First-principles data

rhombohedral KPrS2 (R-3m, rhombohedral) by DFT (r2SCAN) (remark: doubtful: the cell isn't fully relaxed) -> electronic density of states near the Fermi level (within about 0.2 eV) 1.480 states/eV per atom, mean Fermi velocity ⟨vF⟩ 0.502 10⁵ m/s, spin polarization near the Fermi level 100 %, maximum spin magnetic moment on a single atom 1.896 μB
rhombohedral Ru2PtNiAl4 (R-3m, rhombohedral), (11-20) surface, 8.4 Å film by r2SCAN+rVV10 (remark: doubtful) -> electronic density of states near the Fermi level (within about 0.2 eV) 0.437 states/eV per atom